Calculated properties

PBE run on SrPt2 (Fd-3m), Ba substituting for Sr, 1 in 8 finished: substitution energy = 0.29 eV